DFT results

amorphous B0.6Nb0.4O1.9/InGaSb2
functional: r2SCAN with hybrid band edges
remark: a learned potential made the glass; this method failed its lab check
electron barrier: 1.807 eV
hole barrier: 4.324 eV

junction between β-(AlxGa1−x)2O3 (x = 0.25) and β-Al1.25In0.5Ga0.25O3, strained to β-Al0.5Ga1.5O3 (001)
functional: a dielectric-dependent hybrid with spin–orbit coupling
electron barrier from the first layer into the second: 0.039 eV
computed first layer's gap: 5.547 eV
computed second layer's gap: 5.603 eV

monolayer GaSe on Au(100)
functional: r2SCAN+rVV10
unrelaxed work of separation: 0.533 J/m²
spacing: 2.856 Å
work function of the contact: 5.148 eV
change of vacuum level on adding the sheet: -0.846 eV

film of MoSi2 (001) on BaWO4 (001)
functional: r2SCAN+rVV10 with HSE06 band edges
remark: this method failed a lab check: a barrier's change between two metals on one substrate
electron barrier: 1.53 eV
hole barrier: 4.68 eV